Simulation summary

Calculations on monoclinic SrGe3Se4 [#6] with r2SCAN+rVV10 yield a ratio of bulk to shear moduli (K/G) of 1.64, a longitudinal acoustic velocity of 3.64 km/s, a transverse elastic wave velocity v_t of 2.11 km/s, a Debye-averaged speed of sound of 2.34 km/s, a characteristic Debye temperature Θ of 240 K and a κ_L,min of 0.52 W/(m K). With r2SCAN+U+rVV10, we obtain for monoclinic FeRb2I4 [#4] a ratio of bulk to shear moduli (K/G) of 2.57, a longitudinal acoustic velocity of 2.00 km/s, a transverse elastic wave velocity v_t of 1.01 km/s, a Debye-averaged speed of sound of 1.14 km/s, a characteristic Debye temperature Θ of 96 K and a κ_L,min of 0.18 W/(m K). With DFT (r2SCAN), we obtain for tetragonal ZnIr3Sc4 [#139] (remark: metallic, and in good metals electrons carry most of the heat) a ratio of bulk to shear moduli (K/G) of 2.35, a longitudinal acoustic velocity of 4.84 km/s, a transverse elastic wave velocity v_t of 2.52 km/s, a Debye-averaged speed of sound of 2.82 km/s, a characteristic Debye temperature Θ of 327 K and a κ_L,min of 0.83 W/(m K). Calculations on tetragonal Al5Ta4 [#139] with DFT (r2SCAN) (remark: metallic, and in good metals electrons carry most of the heat) yield a ratio of bulk to shear moduli (K/G) of 1.79, a longitudinal acoustic velocity of 5.34 km/s, a transverse elastic wave velocity v_t of 3.02 km/s, a Debye-averaged speed of sound of 3.36 km/s, a characteristic Debye temperature Θ of 394 K and a κ_L,min of 0.98 W/(m K).